DFT results

According to TPSS, CoAg2Cu (space group R3m) (-3% uniaxial strain along [0001]) has a near-Fermi-level density of states (DOS, window half-width ≈ 0.2 eV) of 0.622 states/eV per atom, a mean carrier speed at the Fermi energy of 4.552 10⁵ m/s, a spin polarisation near the Fermi level of -52.60 % and a maximum spin magnetic moment on a single atom of 1.785 Bohr magnetons.
At the r2SCAN+rVV10 level, orthorhombic PtNiGeSi (space group Pmn21) shows an electronic density of states at the Fermi level N(E_F) of 0.285 states/eV per atom.
According to PBE, YAlO3 (space group R-3c) has an E_f of -3.28 eV per atom. As measured, YAlO3 (perovskite, Pnma) has a formation enthalpy of -1813.4 kJ/mol (298 K).
According to PET-OMat-S (machine-learned potential), Al2AsSb (space group R3m) (remark: without LO-TO splitting) has a highest phonon wavenumber at q = 0 (without LO–TO splitting) of 349 cm^-1.